{"formula": "Sr₃P₂O₈", "sg": "Cmce", "xc": "HSE", "theoretical E_gap [eV]": 6.5}